CdIn4As4S in R3m (+1% biaxial strain in the (10-10) plane) was studied in GGA-PBEsol, where its atomic volume equals 27.9 Å³ per atom. Within HSE, In8P3As5 in Amm2 (Amm2 order with 54% unlike pairs) is found to have a computed lowest direct band-gap energy E_dir of 0.723 eV. CuRhAl in Pmmm was studied in GGA-PBE, where its bulk modulus K equals 125 GPa. Cs2NaAlF6 in Fm-3m was studied in PBE+D3(BJ), where its conduction-band effective mass equals 0.46 mₑ. Within TPSS, κ-carbide AlCo3C (with the lattice vectors of MgCo3C) (remark: doubtful) is found to have a N(E) within ~0.2 eV of E_F of 0.827 states/eV per atom and a spin polarization P close to the Fermi level of 12.55 %. Within PW91, YScAlN3 in Imm2 is found to have a computed lowest direct band-gap energy E_dir of 1.062 eV. Within optB88-vdW, GaAsP2Te6 in P21 is found to have a computed lowest direct band-gap energy E_dir of 0.317 eV. Co4InAlB4 in Cmmm was studied in PET-OMat-S (machine-learned potential), where its G_Hill equals 72.30 GPa, its Young's modulus (Voigt–Reuss–Hill average) equals 192.6 GPa, its VRH Poisson's ratio equals 0.332, its longitudinal wave velocity of the polycrystalline aggregate equals 6.319 km/s, its v_t (polycrystal) equals 3.172 km/s and its elastic-constant Debye temperature T_D equals 496.3 K. TiNbO4 in Pmma (-2.25% uniaxial strain along [010], other dimensions held) was studied in GGA-PBEsol, where its E_strain equals 5.026 meV/atom and its uniaxial stress (tension positive) equals -3.623 GPa. Within Tersoff (force field), Ge4Si in Imma (biaxially strained by -1.5% in the (001) plane) is found to have an E_strain of 4.866 meV/atom and an average in-plane stress (tensile positive) of -2.392 GPa. YAgZnP2 in P3m1 was studied in PET-MAD-S 1.6 (machine-learned potential), where its atomic volume equals 19.4 Å³ per atom. Within PET-MAD-S 1.6 (machine-learned potential), a 2D form of PtSe2 is found to have a min. optical phonon freq. at Γ (imag. as negative) of 161.3 cm⁻¹. Nb6Co7 μ phase was studied in GGA-PBEsol, where its atomic volume equals 13.2 Å³ per atom. Within PBE+U, Ba3Ru2FeO9 in P6_3/mmc is found to have a largest on-site spin moment of 4.220 Bohr magnetons. HfZrN2 in P-1 was studied in PET-MAD-S 1.6 (machine-learned potential), where its atomic volume equals 11.8 Å³ per atom. AuInO2 in R-3m was studied in DFT-LDA, where its N(E) within ~0.2 eV of E_F equals 0.177 states/eV per atom, its Fermi-surface average of v_F equals 1.922 10⁵ m/s, its G_Hill equals 32.18 GPa, its Young's modulus (Voigt–Reuss–Hill average) equals 90.04 GPa, its stiffness matrix element C11 equals 186.8 GPa and its stiffness matrix element C12 equals 91.24 GPa. In experiments on InP (F-43m), the band gap is 1.34 eV (cubic, 293 K). zinc-blende InP in F-43m was studied in GGA-PBEsol, where its computed E_gap equals 0.57 eV. Ta2O5 in Pmm2 (+2% biaxial strain in the (001) plane, other dimensions held) was studied in RPBE, where its conduction-band effective mass equals 0.56 mₑ. A 2D form of ScCl3 was studied in r²SCAN, where its valence band maximum below the vacuum level equals 8.59 eV. NaLiS2 in P3m1 (biaxially strained by +1% in the (0001) plane) was studied in GGA-PBEsol, where its atomic volume equals 19.3 Å³ per atom. ZrSnSi2O8 in Immm was studied in GGA-PBEsol, where its hole eff. mass (directional harmonic avg.) equals 1.563 mₑ. Within GGA-PBE, Pb2HfSnO6 in Pmm2 is found to have an atomic volume of 14.6 Å³ per atom. Within GGA-PBE, full-Heusler Co2VSi is found to have an atomic volume of 11.4 Å³ per atom. BaSrZr2S6 in P-6m2 was studied in DFT-LDA (remark: doubtful: it includes the strain energy of another functional's geometry), where its enthalpy of formation equals -1.83 eV atom⁻¹.